Simulation summary

When CdI2-type SiS2 in P-3m1 is calculated with DSH, the calculated smallest direct gap is 3.307 eV.